We ran DFT-r2SCAN on Sc6CSe3S2 in C2/m and found that its imaginary part of the dielectric constant due to interband transitions at 0.5 eV is 18, its imaginary part of the dielectric constant due to interband transitions at 0.75 eV is 9.5, its imaginary part of the dielectric constant due to interband transitions at 1 eV is 11, its imaginary part of the dielectric constant due to interband transitions at 1.25 eV is 7.9, its imaginary part of the dielectric constant due to interband transitions at 1.5 eV is 8.7 and its imaginary part of the dielectric constant due to interband transitions at 2 eV is 4.9.
When IrY<sub>2</sub>Si<sub>2</sub> in No. 127 is calculated with DFT-r2SCAN, the imaginary part of the dielectric constant due to interband transitions at 3 eV is 15 and the imaginary part of the dielectric constant due to interband transitions at 5 eV is 10.
When SnGaMgS<sub>4</sub> in No. 74 is calculated with DFT-r2SCAN, the imaginary part of the dielectric constant due to interband transitions at 0.5 eV is 3.0, the imaginary part of the dielectric constant due to interband transitions at 0.75 eV is 0.13, the imaginary part of the dielectric constant due to interband transitions at 1 eV is 0.75, the imaginary part of the dielectric constant due to interband transitions at 1.25 eV is 1.1, the imaginary part of the dielectric constant due to interband transitions at 1.5 eV is 1.3 and the imaginary part of the dielectric constant due to interband transitions at 2 eV is 1.1.
We ran DFT-r2SCAN on InPd<sub>5</sub>Ca<sub>2</sub>Ge<sub>2</sub> in No. 127 and found that its imaginary part of the dielectric constant due to interband transitions at 3 eV is 7.5 and its imaginary part of the dielectric constant due to interband transitions at 5 eV is 6.3.
We ran DFT-r2SCAN on Co<sub>4</sub>BP<sub>3</sub> in No. 6 and found that its imaginary part of the dielectric constant due to interband transitions at 3 eV is 13 and its imaginary part of the dielectric constant due to interband transitions at 5 eV is 14.
When MgAg6Ga8 in R-3 is calculated with DFT-r2SCAN, the imaginary part of the dielectric constant due to interband transitions at 3 eV is 10 and the imaginary part of the dielectric constant due to interband transitions at 5 eV is 3.4.
When SnInHf<sub>4</sub>B<sub>2</sub> in No. 187 is calculated with DFT-r2SCAN, the imaginary part of the dielectric constant due to interband transitions at 0.5 eV is 32, the imaginary part of the dielectric constant due to interband transitions at 0.75 eV is 39, the imaginary part of the dielectric constant due to interband transitions at 1 eV is 24, the imaginary part of the dielectric constant due to interband transitions at 1.25 eV is 24, the imaginary part of the dielectric constant due to interband transitions at 1.5 eV is 22 and the imaginary part of the dielectric constant due to interband transitions at 2 eV is 13.
We ran DFT-r2SCAN on TaAs in No. 109 and found that its imaginary part of the dielectric constant due to interband transitions at 0.5 eV is 37, its imaginary part of the dielectric constant due to interband transitions at 0.75 eV is 26, its imaginary part of the dielectric constant due to interband transitions at 1 eV is 29, its imaginary part of the dielectric constant due to interband transitions at 1.25 eV is 25, its imaginary part of the dielectric constant due to interband transitions at 1.5 eV is 19 and its imaginary part of the dielectric constant due to interband transitions at 2 eV is 19.
When AgPd<sub>6</sub>Ba<sub>2</sub>B in No. 166 is calculated with DFT-r2SCAN, the imaginary part of the dielectric constant due to interband transitions at 0.5 eV is 29, the imaginary part of the dielectric constant due to interband transitions at 0.75 eV is 37, the imaginary part of the dielectric constant due to interband transitions at 1 eV is 25, the imaginary part of the dielectric constant due to interband transitions at 1.25 eV is 21, the imaginary part of the dielectric constant due to interband transitions at 1.5 eV is 20 and the imaginary part of the dielectric constant due to interband transitions at 2 eV is 21.
We ran DFT-r2SCAN on AgPt<sub>2</sub>Zr in No. 139 and found that its imaginary part of the dielectric constant due to interband transitions at 3 eV is 17 and its imaginary part of the dielectric constant due to interband transitions at 5 eV is 13.
We ran DFT-r2SCAN on ZrY in No. 63 and found that its imaginary part of the dielectric constant due to interband transitions at 3 eV is 14 and its imaginary part of the dielectric constant due to interband transitions at 5 eV is 3.9.
We ran DFT-r2SCAN on Al<sub>2</sub>Cu<sub>3</sub>NiZr<sub>2</sub> in No. 156 and found that its imaginary part of the dielectric constant due to interband transitions at 0.5 eV is 46, its imaginary part of the dielectric constant due to interband transitions at 0.75 eV is 38, its imaginary part of the dielectric constant due to interband transitions at 1 eV is 24, its imaginary part of the dielectric constant due to interband transitions at 1.25 eV is 19, its imaginary part of the dielectric constant due to interband transitions at 1.5 eV is 15 and its imaginary part of the dielectric constant due to interband transitions at 2 eV is 19.
When YLa<sub>4</sub>S<sub>5</sub> in No. 87 is calculated with DFT-r2SCAN, the imaginary part of the dielectric constant due to interband transitions at 3 eV is 1.9 and the imaginary part of the dielectric constant due to interband transitions at 5 eV is 4.0.
We ran DFT-r2SCAN on Rh<sub>12</sub>Ca<sub>2</sub>Si<sub>7</sub> in No. 147 and found that its imaginary part of the dielectric constant due to interband transitions at 0.5 eV is 75, its imaginary part of the dielectric constant due to interband transitions at 0.75 eV is 44, its imaginary part of the dielectric constant due to interband transitions at 1 eV is 42, its imaginary part of the dielectric constant due to interband transitions at 1.25 eV is 34, its imaginary part of the dielectric constant due to interband transitions at 1.5 eV is 29 and its imaginary part of the dielectric constant due to interband transitions at 2 eV is 20.
We ran DFT-r2SCAN on AlGaLa<sub>2</sub> in No. 38 and found that its imaginary part of the dielectric constant due to interband transitions at 0.5 eV is 37, its imaginary part of the dielectric constant due to interband transitions at 0.75 eV is 44, its imaginary part of the dielectric constant due to interband transitions at 1 eV is 30, its imaginary part of the dielectric constant due to interband transitions at 1.25 eV is 19, its imaginary part of the dielectric constant due to interband transitions at 1.5 eV is 18 and its imaginary part of the dielectric constant due to interband transitions at 2 eV is 23.
When Am2ZrTiO6 in I4/m is calculated with r2SCAN+U, the imaginary part of the dielectric constant due to interband transitions at 0.5 eV is 11, the imaginary part of the dielectric constant due to interband transitions at 0.75 eV is 12, the imaginary part of the dielectric constant due to interband transitions at 1 eV is 11, the imaginary part of the dielectric constant due to interband transitions at 1.25 eV is 7.4, the imaginary part of the dielectric constant due to interband transitions at 1.5 eV is 1.3 and the imaginary part of the dielectric constant due to interband transitions at 2 eV is 0.75.
We ran DFT-r2SCAN on Y3MgNi2 in P4/mmm and found that its imaginary part of the dielectric constant due to interband transitions at 3 eV is 9.6 and its imaginary part of the dielectric constant due to interband transitions at 5 eV is 8.4.
When In5Sn4Bi2 in C2/m is calculated with DFT-r2SCAN, the imaginary part of the dielectric constant due to interband transitions at 0.5 eV is 250, the imaginary part of the dielectric constant due to interband transitions at 0.75 eV is 129, the imaginary part of the dielectric constant due to interband transitions at 1 eV is 78, the imaginary part of the dielectric constant due to interband transitions at 1.25 eV is 58, the imaginary part of the dielectric constant due to interband transitions at 1.5 eV is 36 and the imaginary part of the dielectric constant due to interband transitions at 2 eV is 18.
When Al<sub>4</sub>InZn<sub>3</sub>La<sub>2</sub> in No. 115 is calculated with DFT-r2SCAN, the imaginary part of the dielectric constant due to interband transitions at 3 eV is 18 and the imaginary part of the dielectric constant due to interband transitions at 5 eV is 7.7.
We ran DFT-r2SCAN on SnRh<sub>2</sub>La<sub>2</sub> in No. 127 and found that its imaginary part of the dielectric constant due to interband transitions at 0.5 eV is 80, its imaginary part of the dielectric constant due to interband transitions at 0.75 eV is 44, its imaginary part of the dielectric constant due to interband transitions at 1 eV is 35, its imaginary part of the dielectric constant due to interband transitions at 1.25 eV is 32, its imaginary part of the dielectric constant due to interband transitions at 1.5 eV is 29 and its imaginary part of the dielectric constant due to interband transitions at 2 eV is 16.
When Al<sub>15</sub>YEr<sub>4</sub> in No. 166 is calculated with DFT-r2SCAN, the imaginary part of the dielectric constant due to interband transitions at 0.5 eV is 71, the imaginary part of the dielectric constant due to interband transitions at 0.75 eV is 47, the imaginary part of the dielectric constant due to interband transitions at 1 eV is 40, the imaginary part of the dielectric constant due to interband transitions at 1.25 eV is 32, the imaginary part of the dielectric constant due to interband transitions at 1.5 eV is 33 and the imaginary part of the dielectric constant due to interband transitions at 2 eV is 32.
When IrNiFe<sub>6</sub> in No. 123 is calculated with DFT-r2SCAN, the imaginary part of the dielectric constant due to interband transitions at 0.5 eV is 77, the imaginary part of the dielectric constant due to interband transitions at 0.75 eV is 80, the imaginary part of the dielectric constant due to interband transitions at 1 eV is 42, the imaginary part of the dielectric constant due to interband transitions at 1.25 eV is 33, the imaginary part of the dielectric constant due to interband transitions at 1.5 eV is 31 and the imaginary part of the dielectric constant due to interband transitions at 2 eV is 22.
We ran r2SCAN+rVV10 on BaPtBiAs in Cmcm and found that its imaginary part of the dielectric constant due to interband transitions at 0.5 eV is 34, its imaginary part of the dielectric constant due to interband transitions at 0.75 eV is 26, its imaginary part of the dielectric constant due to interband transitions at 1 eV is 26, its imaginary part of the dielectric constant due to interband transitions at 1.25 eV is 20, its imaginary part of the dielectric constant due to interband transitions at 1.5 eV is 19 and its imaginary part of the dielectric constant due to interband transitions at 2 eV is 16.
When Sr2IrAuN in P4/mmm is calculated with DFT-r2SCAN, the imaginary part of the dielectric constant due to interband transitions at 3 eV is 6.7 and the imaginary part of the dielectric constant due to interband transitions at 5 eV is 3.5.